DFT results

[r2SCAN] LaPd3Pt2 [P6/mmm], (11-21) surface: surface energy = 1.5 J m-2
[r2SCAN] Ni2LaAs2 [No. 129], (100) facet, slab: large: energy of carbon adsorption with the regularized-restored SCAN (r²SCAN) functional = 2.86 eV, energy of oxygen adsorption with the regularized-restored SCAN (r²SCAN) functional = -1.53 eV, r2SCAN-calculated ΔΔE_ads(C − O) = 4.39 eV
[the study of adsorption in the RPA (on RPBE's orbitals and structures)] Pd5B [No. 14], (010) facet: RPA energy of CO bound to a single surface atom minus that at its lowest-energy other site = 0.20 eV
[r2SCAN] ordered Mg0.5Zn0.5Se0.5S0.5 [No. 160]: density = 3.67 g/cm³, ΔE vs. competing phases = 25 meV atom⁻¹, crystal binding energy relative to isolated atoms = 3.40 eV per atom
[r2SCAN] Os3Hf3GeAs2 [No. 189]: compression modulus = 230 GPa
[r²SCAN+rVV10] Al2LaGe2 [No. 164], (0001) facet: vacuum work function = 4.3 eV
[r²SCAN+rVV10] GaN5O14 [No. 82]: calculated bandgap energy = 2.3 eV
[RPBE] Ag3Au7 [C2/m]: RPBE-calculated hydrogen adsorption energy ΔE_H* = 0.238 eV, RPBE Ead(CO) = -0.04 eV, relative adsorption energy Ead(H) − Ead(CO) at the RPBE level = 0.28 eV
[r²SCAN+rVV10] TiAs2O7 [C2/c]: density = 4.13 g/cm³, ΔE vs. competing phases = -39 meV atom⁻¹, crystal binding energy relative to isolated atoms = 5.04 eV per atom
[RPBE] Pt3Sc2Si5 [No. 36], (010) facet: RPBE-calculated hydrogen adsorption energy ΔE_H* = -0.03 eV
[RPBE] Cu17Ag23 [P1] (remark: −0.15 eV on another face): RPBE Ead(COOH) = -0.42 eV
[r2SCAN] Pd5MnSb [No. 123]: V/N = 17 Å3/atom
[PBEsol] NbCrSi [P-62m]: V/N = 14 Å3/atom
[G0W0 from r²SCAN] BaSrHfSnO6 [F-43m]: calculated Eg^G₀W₀ = 6.51 eV
[r2SCAN] chalcopyrite BeGeAs2, (116) facet: surface energy = 1.0 J m-2
[DD-r²SCANH with spin-orbit coupling] Al7Ga2BiAg2S16 [No. 5]: calculated bandgap energy = 1.9 eV